Calculated properties

GdNi in Cmcm by DFT (r2SCAN) -> states at the Fermi level per eV per atom of its element (Gd 5d) 0.74, states at the Fermi level per eV per atom of its element (Gd 4f) 0.029, states at the Fermi level per eV per atom of its element (Ni 3d) 0.32
CaGa4O7 in C2/c by DFT (r2SCAN) -> electron mass (at 24° from the normal to the ab plane) 0.37 m_e, electron mass (along b) 0.38 m_e, electron mass (at 24° from a) 0.39 m_e
Fe4CoGe2 in R-3m, rhombohedral by DFT (r2SCAN) -> magnetic moment 1.59 μB/atom
C5H7N3O2 in P-1, triclinic by r2SCAN+rVV10 -> electron density of states mass 3.8 m_e, effective density of conduction states at 300 K 1.9e+20 per cm³, distance to the next conduction band 0.35 eV, hole mass 4.2 m_e, hole density of states mass 5.9 m_e, effective density of valence states at 300 K 3.6e+20 per cm³
Sr2CuAs2 in C2/m by r2SCAN+rVV10 -> field gradient Vzz (Cu) 8.09 ×10²¹ V/m², field gradient's asymmetry (Cu) 0.27, quadrupole coupling size (Cu) 43.0 MHz, highest NQR line (Cu) 21.8 MHz
ScCoBi in F-43m, cubic by DFT (r2SCAN) -> mean Bader basin volume (Sc) 12.0 Å³, mean Bader basin volume (Co) 17.9 Å³, mean Bader basin volume (Bi) 31.1 Å³
Mn2TiSe4 in Cm, monoclinic by DFT (r2SCAN) -> shear modulus 28.0 GPa, Young's modulus 71.3 GPa, Poisson ratio 0.27, density 5.33 g/cm³, hydrostatic bulk modulus 51.6 GPa, universal anisotropy index 0.16
Ti2Ni2GaBi in I-42d by DFT (r2SCAN) -> electrons per atom (filled shells, Ti 3d) 2.9, band centre from the valence band top (filled shells, Ti 3d) -1.60 eV, electrons per atom (filled shells, Ni 3d) 8.8, band centre from the valence band top (filled shells, Ni 3d) -2.24 eV, electrons per atom (filled shells, Ga 4s) 1.3, band centre from the valence band top (filled shells, Ga 4s) -6.48 eV
LaNiZn in P-62m, hexagonal by DFT (r2SCAN) -> unscreened plasma energy of free electrons 3.60 eV, least unscreened plasma energy over polarisations 3.17 eV, lowest plasmon 12.26 eV, plasmonic quality −ε1/ε2 at 633 nm 0.22, sunlight absorbed by an opaque piece 36 %, daylight through a 10 nm film 24 %
K3LiHf2Te6 in C2/m, monoclinic by r2SCAN+rVV10 -> band centre from the valence band top (filled shells, Te 5p) -2.07 eV
Mn5GaS8 in F-43m, cubic by DFT (r2SCAN) -> mean Bader charge (Mn) 1.31 e, mean Bader charge (Ga) 1.30 e, mean Bader charge (S) -0.98 e
AgInTeSe in I212121, orthorhombic by r2SCAN+rVV10 -> elastic constant (C11) 56.7 GPa, elastic constant (C12) 43.1 GPa, elastic constant (C13) 42.1 GPa, elastic constant (C22) 61.0 GPa, elastic constant (C23) 44.1 GPa, elastic constant (C33) 56.9 GPa
Pr5Bi3 in P63/mcm by r2SCAN+rVV10 -> electrons per atom (filled shells, Pr 5d) 2.2, band centre from the Fermi level (filled shells, Pr 5d) -1.56 eV, electrons per atom (filled shells, Bi 6s) 1.6, band centre from the Fermi level (filled shells, Bi 6s) -11.02 eV, electrons per atom (filled shells, Bi 6p) 3.6, band centre from the Fermi level (filled shells, Bi 6p) -2.61 eV
MgNi3Rh3P4 in P-6m2 by DFT (r2SCAN) -> colour CIELAB (L*) 75, colour CIELAB (a*) -1, colour CIELAB (b*) 1, colour CIELAB (C*) 1
MgRh3B2 in P6/mmm, hexagonal by DFT (r2SCAN) -> nearest neighbours (Rh–B) 2.14 Å, nearest neighbours (Mg–Mg) 2.87 Å
CeCu6O8Br in Fm-3m, cubic by DFT (r2SCAN) -> interband ε2 (3 eV) 4.7, interband ε2 (5 eV) 2.6